Computed values

[GGA-PBE] TiSi2O6 (C2), on the lattice of Si2GeO6 (remark: doubtful): ⟨dNN⟩ (Ti site, 4-fold coordination) = 1.811 Å
[GGA-PBE] monoclinic HfTiO₄ (hafnium titanate) (P2₁/m): ⟨dNN⟩ (Ti site, 4-fold coordination) = 1.915 Å
[GGA-PBE] tetragonal Al₂O₆TiY (I-42m) (remark: doubtful): ⟨dNN⟩ (Ti site, 4-fold coordination) = 2.131 Å